rev-vdW-DF2 run on elementary step MoO(OH)* + * → MoO* + OH* on Mo(110) (remark: this method puts whole depositions too far uphill) finished: ΔE_rxn (species adsorbed separately) = 0.18 eV
r2SCAN+rVV10//rev-vdW-DF2 run on reaction Ti(CH3)2(Cp)* → Ti(CH3)2* + (Cp)* on Al-terminated Al3Ti(110) (remark: this method puts whole depositions too far uphill; may include the slab's own magnetism) finished: ΔE_rxn (species adsorbed separately) = 0.73 eV
rev-vdW-DF2//r2SCAN+rVV10 run on OH-terminated amorphous SiO2 (4.1 OH nm⁻²), reaction [C5H13O2Si]* + Ru(tmm)(CO)3 → [C5H13O2Si]Ru(tmm)(CO)2* + CO (Ru(tmm)(CO)3 = tricarbonyl(trimethylenemethane)ruthenium) at a full inhibitor layer of trimethoxy(propyl)silane (bound by Si(nPr)(OMe)3 + H* → SiC5H13O2* + CH4O; 2.8 per nm²), supercell area of 1.45 nm² (remark: not checked against measurements; one patch of a glass that a learned potential made; the slab has a lower form) finished: adsorbed-product state energy with respect to the isolated reactants = 1.24 eV
r2SCAN+rVV10 run on Cu2O(100) with 5.6 bridging OH per nm² (a model of copper's native oxide), reaction [C6H6N]* + MoCl5 → Cl* + [C6H6N]MoCl4 at a full inhibitor layer of aniline (bound by aniline + OH* → C6H6N* + H2O; 4.2 per nm²), less one molecule per cell,, 1.43 nm² cell (remark: not checked against measurements) finished: adsorbed-product state energy with respect to the isolated reactants = -1.04 eV, E(separated products) − E(separated reactants) = -0.46 eV
HSE06-D3(BJ)//r2SCAN+rVV10 run on m-HfO2(-111) with surface hydroxyls present as bridging OH (2.3 nm⁻²) and terminal OH (2.3 nm⁻²), reaction O-H* + HfCl4 → O-HfCl3* + HCl, supercell area of 1.31 nm² (remark: not checked against measurements) finished: adsorbed-product state energy with respect to the isolated reactants = -2.67 eV, E(separated products) − E(separated reactants) = -1.95 eV, E_des of the gaseous product = 0.72 eV
ωB97M-V//r2SCAN+rVV10 run on hydroxylated m-ZrO2(-111) with 4.5 × 10¹⁴ bridging OH/cm², reaction [C6H6N]* + Ru(tmm)(CO)3 → [C6H6N]Ru(tmm)(CO)2* + CO (Ru(tmm)(CO)3 = tricarbonyl(trimethylenemethane)ruthenium) at a full inhibitor layer of aniline (bound by aniline + OH* → C6H6N* + H2O; 2.3 per nm²), less one molecule per cell,, supercell area of 1.33 nm² (remark: not checked against measurements) finished: adsorbed-product state energy with respect to the isolated reactants = 0.25 eV
optB88-vdW//rev-vdW-DF2 run on RuF* → Ru* + F* on C-precovered Ru(0001) (3.9 C/nm²), A = 1.02 nm² (remark: this method puts whole depositions too far uphill; the search may have missed a lower arrangement of the layer) finished: ΔE_rxn (species adsorbed separately) = 0.96 eV
rev-vdW-DF2 run on reaction cyclo[CH(SiH)CHCHCHCH]* → cyclo[CH(Si)CHCHCHCH]* + H* on Si-terminated TiSi(210) (axes b < c < a) (remark: not checked against measurements) finished: ΔE_rxn (species adsorbed separately) = 0.22 eV
rev-vdW-DF2 run on CH2CHCH* dissociation to CHCHCH* + H* at the (111) surface of copper (remark: not checked against measurements) finished: ΔE_rxn (species adsorbed separately) = 0.44 eV
r2SCAN+rVV10 run on Cl-terminated Ge(111) with one Cl per top-layer Ge atom, etch step (*Ge)2GeCl2 → the surface without it + GeCl2(g) (GeCl2 leaving; once the site has reacted with 1 HCl), cell area 1.25 nm² (remark: this method missed its lab check on desorption; includes the strain of a crowded layer) finished: ΔEr for forming the separated products = 1.30 eV, desorption energy of the volatile product = 0.52 eV
rev-vdW-DF2 run on reaction Rh(cyclo[CH2CH2CHCHCH2CHCHCH])(acac)* → Rh(acac)* + cyclo[CH2CH2CHCHCH2CHCHCH]* on Rh(111), acac: acetylacetonate (remark: this method puts whole depositions too far uphill) finished: ΔE_rxn (species adsorbed separately) = 0.45 eV
rev-vdW-DF2//r2SCAN+rVV10 run on Pt(111) with 5.6 Cl per nm² on its terrace, etch step *PtCl + *Cl → PtCl2(g) (the Pt is an adatom, and takes Cl from the terrace), 1.07 nm² cell (remark: not checked against measurements; its electronic state is in doubt) finished: surface reaction energy before product desorption = -0.11 eV, reaction energy to the adsorbed product in its most stable configuration found = -0.39 eV
rev-vdW-DF2 run on the reaction SiI2* → SiI* + I* on Si-terminated NbSi2(10-12) (remark: not checked against measurements; the surface itself rearranges; a pose with a barely broken bond is lower) finished: ΔE_rxn (species adsorbed separately) = -0.95 eV
r2SCAN+rVV10 run on adsorbate-free GaN(10-10), reaction Al (adatom) + Ga (top layer) → Al (top layer) + Ga (adatom) (an adatom's exchange into the top layer), surface supercell of 1.32 nm² (remark: not checked against measurements) finished: reaction energy = -1.68 eV
RPBE//r2SCAN+rVV10 run on otherwise H-covered Si(001)-2×1, reaction Ge2H6(g) → GeH3* + GeH3* (dissociative adsorption; GeH3 goes to the Si atom and GeH3 to the Ge atom) at the two atoms of one dimer (bare Si and bare Ge), 2.36 nm² cell (remark: not checked against measurements; other bonds change too; the product isn't quite the equation's) finished: energy of reaction, from isolated reactants to product = -0.28 eV
r2SCAN+rVV10 run on a-Si3N4 with an areal density of 4.3 per nm² for NH2 and 4.3 per nm² for NH, reaction N-H* + Mo(MeCp)(CO)2(NO) → N-Mo(CO)2(NO)* + MeCpH (Mo(MeCp)(CO)2(NO) = dicarbonyl(methylcyclopentadienyl)(nitrosyl)molybdenum), supercell area of 1.16 nm² (remark: not checked against measurements; its edge-sharing tetrahedra may be unusually reactive; one patch of a glass that a learned potential made; the slab has a lower form) finished: adsorbed-product state energy with respect to the isolated reactants = 0.32 eV, E(separated products) − E(separated reactants) = 0.72 eV, ΔEr for non-interacting reactants going to non-interacting products, with the surface annealed = 0.35 eV, E_des of the gaseous product = 0.40 eV
optB88-vdW//rev-vdW-DF2 run on surface reaction CCHCC_ads → CHC_ads + C2_ads at the Al/Ir-terminated (110) surface of IrAl (remark: not checked against measurements) finished: ΔE_rxn (species adsorbed separately) = -0.18 eV
optB88-vdW//rev-vdW-DF2 run on the reaction MoH(Cp)* → Mo(Cp)* + H* on Si-terminated Mo3Si(110) (remark: this method puts whole depositions too far uphill) finished: ΔE_rxn (species adsorbed separately) = 0.17 eV
optB88-vdW//rev-vdW-DF2 run on Al(C2H5)3F* → Al(C2H5)3* + F* on the Al-terminated RuAl(100) surface (remark: this method puts whole depositions too far uphill) finished: ΔE_rxn (species adsorbed separately) = 0.19 eV
r2SCAN+rVV10//rev-vdW-DF2 run on HN(CH3)2(ads) → CH3NHCH2(ads) + H(ads) on Ni-terminated δ-Ni2Si(100) (axes b < a < c) (remark: not checked against measurements) finished: ΔE_rxn (species adsorbed separately) = 0.50 eV
optB88-vdW//r2SCAN+rVV10 run on clean (001) surface of C54-type TiSi2, reaction Ru(tmm)(CO)3 → Ru(tmm)(CO)2* + CO* (Ru(tmm)(CO)3 = tricarbonyl(trimethylenemethane)ruthenium) at a full inhibitor layer of butylphosphonic acid (bound by BuPO3H2 → PC4H10O3* + H*; 3.8 per nm²), less one molecule per cell,, supercell area of 1.57 nm² (remark: not checked against measurements; a surface atom is drawn up, over an unknown barrier; the slab has a lower form) finished: adsorbed-product state energy with respect to the isolated reactants = -0.12 eV
optB88-vdW//rev-vdW-DF2 run on the reaction CH2NCC* → CH2* + CCN* on Ni/Si-terminated NiSi(111) (remark: not checked against measurements) finished: ΔE_rxn (species adsorbed separately) = -0.83 eV
optB88-vdW//rev-vdW-DF2 run on the reaction NCH2CH2N* → NCH2CHN* + H* on Al/Ni-terminated NiAl(110) (remark: not checked against measurements) finished: ΔE_rxn (species adsorbed separately) = 0.43 eV
r2SCAN+rVV10 run on clean Si(001)-2×1, reaction BH3(g) → BH2* + H* (dissociative adsorption; BH2 goes to the C atom and H to the Si atom) at the two atoms of one dimer (bare Si and bare C), 2.36 nm² cell (remark: not checked against measurements) finished: energy of reaction, from isolated reactants to product = -2.59 eV
rev-vdW-DF2 run on SiClI_ads → SiI_ads + Cl_ads on silicon-terminated tetragonal WSi2(112) (remark: not checked against measurements) finished: ΔE_rxn (species adsorbed separately) = -0.32 eV
optB88-vdW//rev-vdW-DF2 run on the reaction cyclo[CH(SiH2)CHCHCHCH]* → (Cp)* + SiH2* on Ru/Si-terminated CsCl-type RuSi(110) (remark: not checked against measurements) finished: ΔE_rxn (species adsorbed separately) = 0.50 eV
r2SCAN+rVV10 run on TiN(111), with a full layer of O in the places of the next N, and H on one O in three, reaction O-H* + MoOCl4 → O-MoOCl3* + HCl, 0.93 nm² cell (remark: not checked against measurements) finished: adsorbed-product state energy with respect to the isolated reactants = -1.59 eV, E(separated products) − E(separated reactants) = -1.14 eV, E_des of the gaseous product = 0.45 eV
rev-vdW-DF2 run on AlCl2I* → AlClI* + Cl* on the Al-terminated Al3Ta(110) surface (remark: this method puts whole depositions too far uphill) finished: ΔE_rxn (species adsorbed separately) = 0.44 eV
rev-vdW-DF2//r2SCAN+rVV10 run on OH-terminated amorphous Al2O3 (7.2 OH nm⁻²), reaction O-H* + SiMe3Cl → O-SiMe3* + HCl (SiMe3Cl = chlorotrimethylsilane), supercell area of 1.11 nm² (remark: not checked against measurements; one patch of a glass that a learned potential made; other bonds change too; the slab has a lower form) finished: adsorbed-product state energy with respect to the isolated reactants = -0.60 eV, E(separated products) − E(separated reactants) = -0.30 eV, E_des of the gaseous product = 0.30 eV
r2SCAN+rVV10//rev-vdW-DF2 run on the reaction CH2OH* → CHOH* + H* on Co/Si-terminated CoSi2(110) (remark: not checked against measurements) finished: ΔE_rxn (species adsorbed separately) = 0.21 eV
r2SCAN+rVV10 run on hydrogen-terminated silicon (110) surface with one H atom on each topmost Si, reaction Si-H* + AsH3 → Si-AsH2* + H2, supercell area of 1.25 nm² (remark: not checked against measurements) finished: adsorbed-product state energy with respect to the isolated reactants = -0.39 eV, E(separated products) − E(separated reactants) = -0.36 eV, E_des of the gaseous product = 0.04 eV
RPBE//rev-vdW-DF2 run on CH3C(CH)OH* dissociation to CH3C(C)OH* + H* at the (111) surface of iridium (remark: not checked against measurements) finished: ΔE_rxn (species adsorbed separately) = -0.76 eV